DFT results

According to r2SCAN+U+rVV10, Co1 Na2 O7 P2 (P-42<sub>1</sub>m, No. 113) has a heat of formation of -2.3 eV/atom.